When a Ga atom (bonded to 4 O and 1 H; to 4 O without the defect; 1.72 Å from the defect) at interstitial H (charge -1; as H on metal; nearest metals Zn at 1.7 Å, Ga at 1.7 Å, Zn at 3.1 Å, Ga at 3.2 Å and Zn at 3.2 Å) in amorphous ternary oxide containing gallium and zinc in a mole ratio of 5 to 1 is calculated with r2SCAN (remark: not checked against measurements; a learned potential made the glass; usually not the lowest form at this charge; includes a lasting rearrangement of the glass; without the cell's charged background, about 0.2 eV higher per unit of positive charge; with the core hole its sign may differ), the initial-state Ga 1s binding energy relative to the average for gallium in the defect-free film is -0.02 eV and the initial-state Ga 1s core-level binding energy shift relative to the same atom in the defect-free structure is -0.11 eV.